First-principles data

InGa₇Sb₈ (R3m) by r2SCAN meta-GGA (remark: without LO-TO splitting) → top zone-centre optical mode 228 cm⁻¹
BaMg3O4 (Cmmm) by DFT (PBEsol) (remark: without LO-TO splitting) → top zone-centre optical mode 571 cm⁻¹
K₃HF₂ (Immm) by r²SCAN+D3(BJ)-ATM (remark: without LO-TO splitting) → top zone-centre optical mode 706 cm⁻¹
Ni₂Co₃Pd (P6̄m2), -0.5% isotropic strain within the (112̄0) plane by PET-OMat-S (machine-learned potential) (remark: without LO-TO splitting) → top zone-centre optical mode 288 cm⁻¹
Ti₃Mo₄ (R3m) by DFT (PBEsol) (remark: without LO-TO splitting) → top zone-centre optical mode 277 cm⁻¹
Mg₆AgZn (I4/mmm) by DFT (PBEsol) (remark: without LO-TO splitting) → top zone-centre optical mode 243 cm⁻¹
NiPdZn₂As₂ (P4̄m2), uniaxial strain ∥ [100]: -0.75% by PET-OMat-S (machine-learned potential) (remark: without LO-TO splitting) → top zone-centre optical mode 220 cm⁻¹
calcium disulfide (I4/mcm) by r2SCAN meta-GGA (remark: without LO-TO splitting) → top zone-centre optical mode 494 cm⁻¹
FePtNi10 (C2/m) by EAM (force field) (remark: without LO-TO splitting) → top zone-centre optical mode 315 cm⁻¹
In₂SnPb (I4̄m2), +2% axial strain along [010] at fixed cross-section by PET-OMAD-S (machine-learned potential) (remark: doubtful: it relaxed to a cell whose proportions differ from the given one's by over 8%; without LO-TO splitting) → top zone-centre optical mode 89 cm⁻¹
H4GeNCl3 (R3), at 1 GPa by PBEsol+D3(BJ) (remark: without LO-TO splitting) → top zone-centre optical mode 3271 cm⁻¹
RbBa₂TaO₅ (Immm) by DFT (PBEsol) (remark: without LO-TO splitting) → top zone-centre optical mode 673 cm⁻¹
Pb5Se4Te (R-3m) by r2SCAN meta-GGA (remark: without LO-TO splitting) → top zone-centre optical mode 147 cm⁻¹
MgHg₄Se₄Te (I4̄m2), +3.6% isotropic strain within the (001) plane by WC (remark: without LO-TO splitting) → top zone-centre optical mode 276 cm⁻¹
PbZn₂SeTe₂ (Cm), cell parameters taken from PbCd₂SeTe₂ by r2SCAN meta-GGA (remark: without LO-TO splitting) → top zone-centre optical mode 186 cm⁻¹
Ge₅SSeTe₃ (Cm), +2% isotropic strain within the (001) plane by DFT (PBEsol) (remark: without LO-TO splitting) → top zone-centre optical mode 238 cm⁻¹